First-principles data

| Formula | Space group | Case | expt. | Method | Remark | Magnetic moment per atom [μB per atom] |
|---|---|---|---|---|---|---|
| Mn$_{4}$ZnNi$_{3}$O$_{12}$ | R-3 | - | - | DFT (r2SCAN) | - | 0.3 |
| VTiO$_{4}$ | Cm | +2.4% biaxial strain in the (010) plane | - | PBEsol+U | - | 0.2 |
| SnVS$_{4}$ | P-3m1 | - | - | DFT (LDA) | - | 0.2 |
| VWO$_{4}$ | Cmmm | - | - | DFT (r2SCAN) | - | 0.4 |
| RhMnGe | P-62m | -1% uniaxial strain along [1-100] | - | DFT-PBEsol | - | 1.3 |
| ReWS$_{4}$ | P-6m2 | - | - | DFT-PBE | - | 0.1 |
| VTiHfN$_{3}$ | C2/m | - | - | LDA (VWN) | - | 0.0 |
| FeMnY$_{2}$O$_{6}$ | P-6m2 | - | - | hybrid DFT (HSE06) | not the ground state | 0.9 |
| Mn$_{3}$CoTe$_{4}$ | C2/m | - | - | DFT-PBE | - | 0.3 |
| bcc Fe | Im-3m | - | saturation moment per atom 2.216 μB (α, bcc) | DFT-PBEsol | - | 2.2 |
| FeCuI$_{4}$ | Cm | -4.5% biaxial strain in the (001) plane | - | rev-vdW-DF2 | - | 0.7 |
| C14 Fe$_{2}$Ta | - | - | - | DFT (LDA) | - | 0.0 |
| Co2PtNi2 | R-3m | +1.6% biaxial strain in the (0001) plane, other dimensions held | - | DFT-PBE | - | 1.0 |
| MnCuZnAl | P4mm | - | - | DFT (LDA) | - | 0.6 |
| IrNi2Au | Pmmm | - | - | DFT-PBE | doubtful | 0.2 |
| MnGeO$_{3}$ ilmenite | - | +2.4% biaxial strain in the (0001) plane | - | DFT-PBEsol | - | 0.0 |